Relaxed structures from a DFT study of an ordered monolayer of the alcohol C4H10O (R-OH → RO* + ½ H2, R = butyl) on bare TiN(100)

They can include metastable forms, forms that only their symmetry keeps from distorting, and reference structures, such as a clean host or a free molecule. Many lattices were held, and may come from another functional. Learned potentials proposed many of the starting structures, and made any amorphous part.

A slab (8 C, 18 H, 20 N, 2 O and 20 Ti atoms), relaxed in rev-vdW-DF2 with the first 20 atoms held:
68
Lattice="0 10.77 0 -4.1423 -0.8285 0 0 0 30" pbc="T T F"
Ti -2.071 -0.414 1
N 0 0 1
N -2.485 1.657 1
Ti -0.414 2.071 1
Ti -2.9 3.728 1
N -0.828 4.142 1
N -3.314 5.799 1
Ti -1.243 6.213 1
Ti -3.728 7.87 1
N -1.657 8.285 1
N -2.071 -0.414 3.112
Ti 0 0 3.112
Ti -2.485 1.657 3.112
N -0.414 2.071 3.112
N -2.9 3.728 3.112
Ti -0.828 4.142 3.112
Ti -3.314 5.799 3.112
N -1.243 6.214 3.112
N -3.728 7.87 3.112
Ti -1.657 8.285 3.112
Ti -2.072 -0.411 5.229
N -2.484 1.658 5.236
Ti -0.412 2.074 5.232
Ti -2.897 3.726 5.231
N -3.316 5.804 5.237
Ti -1.238 6.18 5.223
Ti -3.735 7.907 5.224
N -1.656 8.282 5.234
N 0 0.008 5.27
N -0.826 4.137 5.272
Ti -2.483 1.658 7.23
Ti -3.314 5.794 7.221
Ti -1.661 8.293 7.225
N -2.078 -0.413 7.332
N -0.408 2.067 7.333
N -2.904 3.731 7.343
N -1.245 6.228 7.347
N -3.724 7.857 7.341
Ti -4.133 -0.824 7.57
Ti -0.826 4.146 7.592
O -0.924 4.13 9.415
O -0.095 10.603 9.416
H -1.317 8.917 9.553
H -2.611 2.001 10.105
H -2.804 4.424 10.23
C -0.76 9.646 10.201
C -1.819 3.979 10.49
H -3.186 7.547 10.461
H -1.545 10.145 10.799
H -1.021 2.02 10.897
C -2.008 2.515 10.883
C -3.946 8.04 11.097
H -1.007 7.086 11.319
H -1.414 4.543 11.357
H -3.405 8.761 11.735
H -3.397 0.336 11.93
C -0.516 7.834 11.969
C -2.705 2.381 12.239
H -3.693 2.871 12.189
H -2.924 5.764 12.439
H -1.327 8.334 12.527
C -2.872 0.931 12.695
H -1.891 0.458 12.872
H -2.126 2.941 12.998
C -3.735 6.297 12.958
H -3.449 0.868 13.632
H -0.145 6.386 13.56
H -3.269 7.015 13.654

A slab (8 C, 18 H, 20 N, 2 O and 20 Ti atoms), relaxed in rev-vdW-DF2 with the first 20 atoms held:
68
Lattice="5.7992 3.3138 0 -3.3138 5.7992 0 0 0 30" pbc="T T F"
N 0 0 1
Ti -0.414 2.071 1
N 1.657 2.485 1
Ti 3.728 2.9 1
N -0.828 4.142 1
Ti 1.243 4.556 1
N 3.314 4.971 1
Ti -1.243 6.213 1
N 0.828 6.628 1
Ti 2.9 7.042 1
Ti 0 0 3.112
N -0.414 2.071 3.112
Ti 1.657 2.485 3.112
N 3.728 2.9 3.112
Ti -0.828 4.142 3.112
N 1.243 4.557 3.112
Ti 3.314 4.971 3.112
N -1.243 6.213 3.112
Ti 0.828 6.628 3.112
N 2.9 7.042 3.112
Ti -0.38 2.102 5.223
Ti 3.69 2.898 5.226
N 5.788 3.318 5.244
Ti 1.207 4.534 5.224
N 3.313 4.971 5.246
Ti -1.24 6.213 5.226
N 0.839 6.628 5.241
Ti 2.934 7.044 5.224
N 1.659 2.484 5.277
N -0.832 4.147 5.276
Ti 3.313 4.971 7.227
Ti -3.304 5.794 7.223
Ti 0.819 6.635 7.232
N 3.749 2.911 7.342
N -1.244 6.212 7.31
N 2.88 7.041 7.348
N -0.42 2.061 7.354
N 1.244 4.568 7.365
Ti 1.658 2.496 7.56
Ti -0.84 4.144 7.59
O 1.909 2.343 9.402
O -1.02 4.092 9.421
H 0.089 6.694 9.477
H 3.111 6.257 9.857
C 2.967 1.734 10.09
H 3.786 2.468 10.256
H -0.595 1.622 10.368
C -1.806 3.404 10.364
C -1.017 2.33 11.107
H -2.218 4.135 11.093
H -1.684 6.295 11.208
H 0.569 5.233 11.278
C -0.784 6.902 11.407
H -0.149 2.803 11.6
H 3.075 4.411 11.616
C 0.313 6.024 12.007
H 2.232 1.899 12.115
C 3.921 4.903 12.132
H 1.229 6.625 12.152
H 5.176 3.123 12.26
H 3.468 5.634 12.828
C 4.717 3.87 12.929
H -0.991 4.761 13.22
C -0.092 5.389 13.337
H -0.266 1.035 13.494
H 4.079 3.328 13.646
H 0.711 4.752 13.741
H -0.323 6.159 14.093

A slab (8 C, 18 H, 20 N, 2 O and 20 Ti atoms), relaxed in rev-vdW-DF2 with the first 20 atoms held:
68
Lattice="0 10.77 0 -4.1423 -0.8285 0 0 0 30" pbc="T T F"
Ti -2.071 -0.414 1
N 0 0 1
N -2.485 1.657 1
Ti -0.414 2.071 1
Ti -2.9 3.728 1
N -0.828 4.142 1
N -3.314 5.799 1
Ti -1.243 6.213 1
Ti -3.728 7.87 1
N -1.657 8.285 1
N -2.071 -0.414 3.112
Ti 0 0 3.112
Ti -2.485 1.657 3.112
N -0.414 2.071 3.112
N -2.9 3.728 3.112
Ti -0.828 4.142 3.112
Ti -3.314 5.799 3.112
N -1.243 6.214 3.112
N -3.728 7.87 3.112
Ti -1.657 8.285 3.112
N -2.485 1.662 5.238
Ti -0.407 2.036 5.225
Ti -2.905 3.764 5.225
N -0.827 4.138 5.24
Ti -1.241 6.214 5.231
Ti -3.725 7.869 5.229
N -1.654 8.285 5.234
Ti -2.067 10.355 5.227
N -3.312 5.805 5.273
N -4.14 9.935 5.269
Ti -2.483 1.649 7.223
Ti -0.829 4.151 7.228
Ti -1.656 8.286 7.222
N -2.073 -0.414 7.337
N -0.415 2.083 7.35
N -2.893 3.716 7.347
N -1.245 6.212 7.345
N -3.723 7.871 7.318
Ti -3.309 5.795 7.599
Ti -4.136 9.94 7.581
O -0.092 0.019 9.409
O -3.406 5.779 9.425
H -1.96 0.689 10.022
H -0.85 4.414 10.205
H -1.143 6.818 10.262
C -1 0.307 10.443
C -0.133 6.434 10.517
H -1.851 9.115 10.669
C -0.246 4.974 10.949
H -3.379 3.693 10.952
H -0.572 1.11 11.076
C -1.271 9.831 11.281
H -3.893 6.208 11.367
H -0.297 9.357 11.498
H -1.634 2.811 12.134
C -0.886 4.851 12.335
H -1.882 5.331 12.319
H -2.999 -0.215 12.367
C -2.01 10.115 12.588
C -1.014 3.409 12.822
H -0.026 2.923 12.884
H -2.685 8.058 12.87
H -0.28 5.431 13.056
H -1.456 0.109 13.166
C -2.181 8.856 13.44
H -1.479 3.356 13.82
H -1.201 8.463 13.76
H -2.779 9.052 14.345

A slab (4 C, 9 H, 12 N, 1 O and 12 Ti atoms), relaxed in rev-vdW-DF2 with the first 12 atoms held:
38
Lattice="-3.3138 5.7992 0 -4.1423 -0.8285 0 0 0 30" pbc="T T F"
Ti -2.071 -0.414 1
N 0 0 1
Ti -4.557 1.243 1
N -2.485 1.657 1
N -4.971 3.314 1
Ti -2.9 3.728 1
N -2.071 -0.414 3.112
Ti 0 0 3.112
N -4.557 1.243 3.112
Ti -2.485 1.657 3.112
Ti -4.971 3.314 3.112
N -2.9 3.728 3.112
Ti -2.082 -0.371 5.232
Ti -4.559 1.24 5.239
N -4.976 3.322 5.241
Ti -2.895 3.688 5.231
N -3.315 5.791 5.238
N -2.488 1.658 5.282
Ti -0.007 0.005 7.239
Ti -4.973 3.308 7.229
N -4.553 1.246 7.35
N -2.909 3.74 7.359
N -5.388 5.37 7.354
Ti -2.489 1.658 7.591
O -2.366 1.655 9.43
H -4.057 -0.64 9.645
H -4.787 1.539 10.332
H -4.713 5.204 10.269
C -1.396 1.559 10.445
C -0.673 0.215 10.462
H -5.998 3.485 10.972
H -1.898 1.702 11.423
H -3.294 3.596 11.713
C -2.562 4.414 11.813
C -7.399 4.941 11.782
H -3.354 -0.047 11.95
H -0.673 0.036 12.61
H -6.14 3.43 12.747

A slab (4 C, 9 H, 12 N, 1 O and 12 Ti atoms), relaxed in rev-vdW-DF2 with the first 12 atoms held:
38
Lattice="-3.3138 5.7992 0 -4.1423 -0.8285 0 0 0 30" pbc="T T F"
Ti -2.071 -0.414 1
N 0 0 1
Ti -4.557 1.243 1
N -2.485 1.657 1
N -4.971 3.314 1
Ti -2.9 3.728 1
N -2.071 -0.414 3.112
Ti 0 0 3.112
N -4.557 1.243 3.112
Ti -2.485 1.657 3.112
Ti -4.971 3.314 3.112
N -2.9 3.728 3.112
Ti -2.079 -0.369 5.231
Ti -4.557 1.241 5.236
N -4.973 3.323 5.244
Ti -2.891 3.688 5.233
N -3.311 5.791 5.238
N -2.486 1.659 5.279
Ti -4.143 -0.823 7.235
Ti -4.968 3.304 7.236
N -4.564 1.244 7.338
N -5.379 5.372 7.348
N -2.898 3.736 7.38
Ti -2.481 1.665 7.588
O -2.6 1.488 9.439
H -3.825 -0.193 9.513
H -4.703 5.036 10.059
C -3.169 0.433 10.175
H -6.55 3.485 10.659
C -5.442 5.332 10.827
H -3.862 0.844 10.936
H -4.214 2.916 11.485
C -6.055 4.078 11.452
H -1.578 0.117 11.587
C -5.033 3.196 12.166
H -6.85 4.37 12.161
H -5.501 2.269 12.535
H -4.587 3.717 13.029

A slab (4 C, 9 H, 12 N, 1 O and 12 Ti atoms), relaxed in rev-vdW-DF2 with the first 12 atoms held:
38
Lattice="-3.3138 5.7992 0 -4.1423 -0.8285 0 0 0 30" pbc="T T F"
Ti -2.071 -0.414 1
N 0 0 1
Ti -4.557 1.243 1
N -2.485 1.657 1
N -4.971 3.314 1
Ti -2.9 3.728 1
N -2.071 -0.414 3.112
Ti 0 0 3.112
N -4.557 1.243 3.112
Ti -2.485 1.657 3.112
Ti -4.971 3.314 3.112
N -2.9 3.728 3.112
Ti -2.08 -0.37 5.232
Ti -4.557 1.242 5.234
N -4.974 3.323 5.244
Ti -2.893 3.686 5.228
N -3.313 5.791 5.242
N -2.486 1.658 5.277
Ti -4.142 -0.823 7.234
Ti -4.971 3.305 7.235
N -4.553 1.244 7.337
N -2.906 3.739 7.366
N -5.384 5.372 7.362
Ti -2.49 1.662 7.583
O -2.371 1.608 9.423
H -0.601 0.607 9.853
C -1.548 0.944 10.346
H -2.063 0.026 10.703
H -4.664 1.817 11.175
C -1.191 1.84 11.53
H -2.119 2.324 11.886
H -3.771 -0.276 12.3
C -4.679 0.233 12.672
H -1.224 0.259 12.999
H -3.621 1.912 13.582
C -4.326 1.115 13.869
H -5.227 1.598 14.279
H -3.86 0.531 14.678

A slab (8 C, 18 H, 28 N, 2 O and 28 Ti atoms), relaxed in rev-vdW-DF2 with the first 28 atoms held:
84
Lattice="-5.7992 7.4561 0 -5.7992 -3.3138 0 0 0 30" pbc="T T F"
Ti -6.214 -1.243 1
N -4.142 -0.829 1
Ti -2.071 -0.414 1
N 0 0 1
N -6.628 0.828 1
Ti -4.557 1.243 1
N -2.485 1.657 1
N -9.113 2.485 1
Ti -7.042 2.9 1
N -4.971 3.314 1
Ti -2.9 3.728 1
Ti -9.527 4.556 1
N -7.456 4.971 1
Ti -5.385 5.385 1
N -6.214 -1.243 3.112
Ti -4.142 -0.829 3.112
N -2.071 -0.414 3.112
Ti 0 0 3.112
Ti -6.628 0.828 3.112
N -4.557 1.243 3.112
Ti -2.485 1.657 3.112
Ti -9.113 2.485 3.112
N -7.042 2.9 3.112
Ti -4.971 3.314 3.112
N -2.9 3.728 3.112
N -9.527 4.557 3.112
Ti -7.456 4.971 3.112
N -5.385 5.385 3.112
Ti -6.177 -1.245 5.228
Ti -2.106 -0.424 5.227
N -0.012 -0.003 5.238
Ti -8.701 0.435 5.22
N -6.628 0.828 5.237
Ti -4.556 1.22 5.22
N -2.481 1.662 5.243
Ti -7.075 2.9 5.226
N -4.977 3.311 5.245
Ti -9.533 4.561 5.232
N -7.446 4.975 5.244
Ti -5.347 5.403 5.229
N -4.142 -0.83 5.28
N -9.112 2.491 5.276
Ti -6.623 0.825 7.228
Ti -2.502 1.64 7.223
Ti -4.965 3.33 7.228
Ti -7.466 4.978 7.235
N -6.232 -1.24 7.34
N -2.898 3.714 7.349
Ti -11.584 4.144 7.252
N -9.521 4.558 7.317
N -2.072 -0.41 7.367
N -4.558 1.251 7.37
N -7.023 2.903 7.368
N -5.388 5.382 7.366
Ti -4.154 -0.83 7.615
Ti -9.091 2.479 7.564
O -4.249 -0.967 9.447
O -9.014 2.51 9.417
H -10.806 3.951 9.468
H -0.731 0.796 9.64
H -7.498 0.235 9.864
H -4.213 3.581 10.028
C -5.619 -2.88 10.152
H -3.022 1.349 10.212
H -6.135 5.154 10.172
H -7.133 2.643 10.262
H -7.688 6.038 10.283
C -8.138 2.217 10.475
C -4.753 -1.683 10.551
C -8.024 0.711 10.718
C -6.779 5.752 10.841
C -3.582 3.348 10.907
C -3.484 1.837 11.089
H -3.901 -2.047 11.161
H -5.339 -0.992 11.192
H -4.477 1.376 11.21
C -6.023 6.992 11.321
H -8.516 2.71 11.396
H -7.385 0.545 11.606
H -7.083 5.106 11.681
H -4.098 3.805 11.773
H -10.913 3.371 11.87
H -0.847 0.107 12.034
H -2.875 1.577 11.972

A slab (8 C, 18 H, 28 N, 2 O and 28 Ti atoms), relaxed in rev-vdW-DF2 with the first 28 atoms held:
84
Lattice="-5.7992 7.4561 0 -5.7992 -3.3138 0 0 0 30" pbc="T T F"
Ti -6.214 -1.243 1
N -4.142 -0.829 1
Ti -2.071 -0.414 1
N 0 0 1
N -6.628 0.828 1
Ti -4.557 1.243 1
N -2.485 1.657 1
N -9.113 2.485 1
Ti -7.042 2.9 1
N -4.971 3.314 1
Ti -2.9 3.728 1
Ti -9.527 4.556 1
N -7.456 4.971 1
Ti -5.385 5.385 1
N -6.214 -1.243 3.112
Ti -4.142 -0.829 3.112
N -2.071 -0.414 3.112
Ti 0 0 3.112
Ti -6.628 0.828 3.112
N -4.557 1.243 3.112
Ti -2.485 1.657 3.112
Ti -9.113 2.485 3.112
N -7.042 2.9 3.112
Ti -4.971 3.314 3.112
N -2.9 3.728 3.112
N -9.527 4.557 3.112
Ti -7.456 4.971 3.112
N -5.385 5.385 3.112
Ti -6.18 -1.221 5.232
Ti -2.094 -0.411 5.228
N -0.007 0.005 5.238
Ti -8.673 0.413 5.219
Ti -4.582 1.212 5.22
N -2.484 1.657 5.247
N -9.114 2.49 5.235
Ti -7.039 2.875 5.223
N -4.964 3.308 5.244
Ti -9.533 4.584 5.222
N -7.454 4.968 5.242
Ti -5.383 5.391 5.232
N -4.138 -0.826 5.283
N -6.628 0.826 5.277
Ti -2.495 1.658 7.23
Ti -9.106 2.472 7.226
Ti -4.985 3.324 7.231
Ti -11.578 4.132 7.245
Ti -7.458 4.982 7.232
N -6.223 -1.247 7.342
N -2.914 3.724 7.327
N -9.516 4.538 7.334
N -2.065 -0.409 7.366
N -4.549 1.252 7.357
N -7.043 2.917 7.35
N -5.38 5.382 7.402
Ti -6.626 0.824 7.545
Ti -4.136 -0.833 7.605
O -4.183 -0.983 9.441
H -0.427 0.49 9.429
O -6.822 0.918 9.415
H -8.531 2.099 9.603
H -10.43 3.872 9.813
H -2.818 2.283 9.925
H -4.22 3.37 9.908
C -5.441 -2.946 10.211
C -7.733 1.601 10.224
H -7.565 5.96 10.284
C -4.882 -1.554 10.522
H -6.005 5.123 10.547
C -3.471 2.896 10.578
H -5.716 -0.88 10.803
H -7.217 2.428 10.759
H -4.799 1.246 11.048
C -6.747 5.798 11.009
C -8.431 0.682 11.227
H -4.195 -1.625 11.391
C -6.104 7.131 11.402
C -4.186 1.991 11.576
H -1.073 0.343 11.834
H -7.666 0.228 11.886
H -9.078 1.307 11.875
H -7.173 5.28 11.883
H -3.461 1.456 12.214
H -4.844 2.579 12.24
H -11.148 3.656 12.192

A slab (8 C, 18 H, 28 N, 2 O and 28 Ti atoms), relaxed in rev-vdW-DF2 with the first 28 atoms held:
84
Lattice="-5.7992 7.4561 0 -5.7992 -3.3138 0 0 0 30" pbc="T T F"
Ti -6.214 -1.243 1
N -4.142 -0.829 1
Ti -2.071 -0.414 1
N 0 0 1
N -6.628 0.828 1
Ti -4.557 1.243 1
N -2.485 1.657 1
N -9.113 2.485 1
Ti -7.042 2.9 1
N -4.971 3.314 1
Ti -2.9 3.728 1
Ti -9.527 4.556 1
N -7.456 4.971 1
Ti -5.385 5.385 1
N -6.214 -1.243 3.112
Ti -4.142 -0.829 3.112
N -2.071 -0.414 3.112
Ti 0 0 3.112
Ti -6.628 0.828 3.112
N -4.557 1.243 3.112
Ti -2.485 1.657 3.112
Ti -9.113 2.485 3.112
N -7.042 2.9 3.112
Ti -4.971 3.314 3.112
N -2.9 3.728 3.112
N -9.527 4.557 3.112
Ti -7.456 4.971 3.112
N -5.385 5.385 3.112
Ti -6.241 -1.272 5.217
N -4.144 -0.828 5.248
Ti -2.042 -0.386 5.217
N -6.622 0.823 5.245
Ti -4.533 1.244 5.218
N -9.11 2.482 5.24
Ti -7.04 2.902 5.234
N -4.973 3.318 5.24
Ti -2.9 3.701 5.224
Ti -9.553 4.555 5.217
N -7.463 4.977 5.245
Ti -5.387 5.414 5.225
N -5.797 -3.312 5.278
N -2.487 1.655 5.274
Ti -4.148 -0.83 7.227
Ti -6.642 0.839 7.23
Ti -9.112 2.498 7.228
Ti -4.966 3.302 7.234
Ti -7.446 4.965 7.234
N -6.199 -1.231 7.344
N -2.083 -0.424 7.328
N -4.575 1.234 7.348
N -9.513 4.564 7.347
N -8.7 0.429 7.354
N -7.042 2.899 7.412
N -5.38 5.373 7.359
Ti -2.491 1.643 7.549
Ti -11.588 4.144 7.588
O -2.504 1.721 9.389
O -5.775 7.328 9.418
H -4.302 3.639 9.835
H -2.634 -0.666 9.874
H -5.614 5.364 10.003
H -7.644 0.236 10.088
H -8.069 5.059 10.101
C -2.469 2.683 10.404
H -4.8 1.238 10.492
H -6.685 2.92 10.523
C -5.706 6.376 10.451
C -8.226 6.022 10.637
C -3.876 3.167 10.746
H -4.55 -1.792 11.02
H -10.588 3.243 11.049
C -4.808 2.058 11.232
H -1.984 2.247 11.304
C -6.934 6.409 11.357
C -6.237 2.547 11.462
H -3.811 3.975 11.5
C -3.623 -1.577 11.577
H -1.241 -0.034 11.789
H -6.884 1.742 11.844
H -3.778 -0.648 12.15
H -4.402 1.633 12.168
H -6.264 3.373 12.193
H -6.75 5.718 12.202
H -9.263 5.065 12.304
